As₃In₄Sb in No. 221 was studied in PBEsol+SOC, where its N(E) within ~0.2 eV of EF equals 0.583 states/eV per atom.

ScZn₃ in No. 194 was studied in MS2, where its N(E) within ~0.2 eV of EF equals 0.456 states/eV per atom.

Within DFT (PBEsol), Ca₂NiPdZn in No. 44 (under biaxial strain of +3% in the (001) plane) is found to have a N(E) within ~0.2 eV of EF of 0.490 states/eV per atom, a strain energy of 10.76 meV atom⁻¹ and an average of the two in-plane principal stresses (tension taken as positive) of 2.899 GPa.

Within HSE06 hybrid DFT, MoNi in P4/nmm (on the lattice of TaNi) is found to have a N(E) within ~0.2 eV of EF of 1.008 states/eV per atom and a Fermi velocity averaged over the Fermi surface of 2.549 10⁵ m/s.

Within rMS-RPBEl, Ga₅N₃Sb₂ in No. 160 is found to have a N(E) within ~0.2 eV of EF of 0.228 states/eV per atom.

Ti3WIn2 in P4/mmm was studied in r2SCAN meta-GGA, where its N(E) within ~0.2 eV of EF equals 0.580 states/eV per atom, its polarization-averaged intraband plasma energy equals 2.346 eV, its ωp (basal plane) equals 2.712 eV, its orientation-averaged ρλ product equals 24.25 10⁻¹⁶ Ω m², its in-plane ρ0 × λ (⊥ c) equals 20.95 10⁻¹⁶ Ω m² and its ρ × λ parallel to the c axis equals 35.44 10⁻¹⁶ Ω m².

LaNRu₂Si₂ in No. 139 (uniaxial strain ε = -3% along [110]) was studied in DFT (PBEsol), where its N(E) within ~0.2 eV of EF equals 0.348 states/eV per atom, its strain energy equals 8.922 meV atom⁻¹ and its uniaxial stress (tension positive) equals -6.341 GPa.

Within r2SCAN+D3(BJ)-ATM+SOC, GaHfTa in No. 46 is found to have a N(E) within ~0.2 eV of EF of 0.352 states/eV per atom.

Within r2SCAN meta-GGA, Hf₃Si₂ in No. 127 ((110) in-plane biaxial strain of -3%, no out-of-plane cell relaxation) is found to have a N(E) within ~0.2 eV of EF of 0.628 states/eV per atom, a strain energy of 37.50 meV atom⁻¹ and an average of the two in-plane principal stresses (tension taken as positive) of -11.89 GPa.

indium(I) selenide in No. 164 (in the In₂Te lattice) was studied in HSE06 hybrid DFT, where its N(E) within ~0.2 eV of EF equals 0.156 states/eV per atom and its Fermi velocity averaged over the Fermi surface equals 5.989 10⁵ m/s.

Nb₂PdS₄Se₂ in No. 12 was studied in r2SCAN+D3(BJ), where its N(E) within ~0.2 eV of EF equals 0.163 states/eV per atom.

Mg3Pt2Au in P4/mmm was studied in HSE06 hybrid DFT, where its N(E) within ~0.2 eV of EF equals 0.210 states/eV per atom.

Within DFT-LDA, Ag₄ScSr₂YZn₂ in No. 21 is found to have a N(E) within ~0.2 eV of EF of 0.896 states/eV per atom.

Within DFT (PBEsol), BaCaMg in I4mm (+2% biaxial strain in the (110) plane, other dimensions held) is found to have a N(E) within ~0.2 eV of EF of 1.084 states/eV per atom, a Fermi velocity averaged over the Fermi surface of 3.201 10⁵ m/s, a strain energy of 4.308 meV atom⁻¹ and an average of the two in-plane principal stresses (tension taken as positive) of 0.803 GPa.

Al₃SiSr in No. 107 was studied in r2SCAN meta-GGA (remark: doubtful), where its N(E) within ~0.2 eV of EF equals 0.304 states/eV per atom.

Au₂HfTi in No. 99 (under 10 GPa pressure) was studied in DFT-LDA, where its N(E) within ~0.2 eV of EF equals 0.481 states/eV per atom and its Fermi velocity averaged over the Fermi surface equals 4.633 10⁵ m/s.

BaSrAl4 in Imm2 was studied in TM, where its N(E) within ~0.2 eV of EF equals 0.173 states/eV per atom.

In the lab, unstrained Pt3V (phase not stated) shows an ordered moment of 1 μB (for V, 1.7 K, atomically ordered). Cu3Au-type Pt₃V (uniaxial strain ε = +1% along [111]) was studied in r2SCAN+SOC, where its N(E) within ~0.2 eV of EF equals 0.935 states/eV per atom, its largest on-site spin moment equals 1.682 μ_B and its maximum on-site orbital magnetic moment (absolute value) equals 0.047 μ_B.

Within r2SCAN+D3(BJ)-ATM, GaInMgSc in No. 47 is found to have a N(E) within ~0.2 eV of EF of 0.290 states/eV per atom, a Fermi velocity averaged over the Fermi surface of 8.039 10⁵ m/s, a polarization-averaged intraband plasma energy of 5.216 eV and an orientation-averaged ρλ product of 15.90 10⁻¹⁶ Ω m².

AlCu₄Zn in No. 12 ((100) in-plane biaxial strain of +1.5%, no out-of-plane cell relaxation) was studied in r2SCAN meta-GGA (remark: doubtful: it relaxed to a cell whose proportions differ from the given one's by over 8%), where its N(E) within ~0.2 eV of EF equals 0.256 states/eV per atom, its strain energy equals 5.024 meV atom⁻¹ and its average of the two in-plane principal stresses (tension taken as positive) equals 4.255 GPa.

Within MS1, HfNSc in No. 187 is found to have a N(E) within ~0.2 eV of EF of 0.374 states/eV per atom.

Within DFT (PBEsol), CuIr₂Ru in No. 225 is found to have a N(E) within ~0.2 eV of EF of 1.435 states/eV per atom, a Fermi velocity averaged over the Fermi surface of 2.098 10⁵ m/s, a spin polarization near the Fermi level of -3.68 % and a largest on-site spin moment of 0.926 μ_B.

Within r2SCAN meta-GGA, AgPt₄Sr in No. 216 (in the CaPt₄Ag lattice) is found to have a N(E) within ~0.2 eV of EF of 0.520 states/eV per atom, a polarization-averaged intraband plasma energy of 4.417 eV and an orientation-averaged ρλ product of 14.74 10⁻¹⁶ Ω m².

Within HSE06 hybrid DFT, Co4HfNbSi4 in Cmmm (+0.8% uniaxial strain along [100]) is found to have a N(E) within ~0.2 eV of EF of 0.302 states/eV per atom, a strain energy of 0.974 meV atom⁻¹ and a uniaxial stress (tension positive) of 2.982 GPa.